DFT results

Compound  Space group  System  Theory  Mean Ir–neighbor distance (6 nearest neighbors) [Å]
IrRuO4  Cmmm  1 + 1 superlattice  r2SCAN  1.978
CoIrGe2  Pmn2_1  -  r2SCAN  2.478
IrRh2Te3S6  C2/m  -  PBEsol  2.354